DFT results

Q: What does HSE03 give for the Pb4SSe2Te (11-20) surface (space group R3m, no. 160) (6.5 Å film)?
A: The calculated bandgap energy is 0.99 eV.

Q: What does SCAN give for Sr2Ca3Bi2O2 (space group P-4m2, no. 115)?
A: The formation energy is -1.93 eV atom⁻¹.

Task: estimate the r2SCAN result for Ti2Ag3 (space group I4/mmm, no. 139).
Answer: net magnetic moment μ 0.43 μB/atom

Task: estimate the r2SCAN result for a neutral boron interstitial (B_i) in GaAlBAs3 (space group Cm, no. 8) (36-atom cell).
Answer: maximum displacement of a host atom from its unrelaxed position 0.749 Å

Task: estimate the HSE03 result for a nanosheet of Hf3PtS4Te4 (space group P2/m, no. 10) (2 layers).
Answer: vacuum work function 4.93 eV

Task: estimate the HSE06 result for U2Ir2In (space group P4/mbm, no. 127).
Answer: DOS within ~0.2 eV of EF 0.653 states/eV per atom, degree of spin polarisation around EF 28.56 % and largest on-site spin moment 1.859 μ_B

Task: estimate the HSE06 result for nitrogen on the phosphorus site (N_P) (site 1 of 2) in SrV2P4O14 (space group P-1, no. 2) (1 in 8) (remark: doubtful: it includes the strain energy of another functional's geometry).
Answer: substitutional energy 9.95 eV

Task: estimate the MACE-MPA-0 (machine-learned potential) result for a neutral In vacancy (site 1 of 2) in Sc3In2Al3N8 (space group P3m1) (48-atom cell, from the pure elements).
Answer: defect formation energy 3.90 eV

Q: What does r2SCAN give for Ag3LaGa2O6 (space group C2/m)?
A: The average volume per atom is 14.0 Å³/atom.

Q: What does HISS give for sulfur on the boron site (S_B) (site 2 of 3) in YB4 (space group P4/mbm, no. 127) (3.12% S)?
A: The DOS within ~0.4 eV of EF is 0.110 states/eV per atom.

Task: estimate the r2SCAN result for Na3Sr3P2Sb (space group P31m, no. 157).
Answer: calculated largest eigenvalue gap in the neighborhood of the Fermi level 1.368 eV and calculated highest occupied to lowest unoccupied eigenvalue gap 1.368 eV

Q: What does vdW-DF-cx give for the Ir6Al2B (111) surface (space group Fm-3m, no. 225) (4.5 Å film)?
A: The DOS within ~0.2 eV of EF is 0.997 states/eV per atom.

Q: What does rMS-RPBEl give for TaRhCu2Ni2 (space group Imm2, no. 44)?
A: The formation energy is -0.20 eV atom⁻¹.

Q: What does HSE06 give for neutral antisite silver on the gallium sublattice (Ag_Ga) (next to 2 Ag and 10 Ga) in AgGa7 (space group Fm-3m, no. 225) (32-atom cell, Ga-rich) (remark: doubtful: it includes the strain energy of another functional's geometry)?
A: The defect formation energy is -0.75 eV.

Q: What does r²SCAN+SOC give for the (010) surface of CeIrSb (space group Pnma) (4.5 Å film) (remark: doubtful: it includes the strain energy of another functional's geometry)?
A: The E_surf is 1.06 J/m².

Task: estimate the HSE06 result for the VNiGa (110) surface (space group I4mm, no. 107) (15.1 Å film).
Answer: vacuum work function 4.38 eV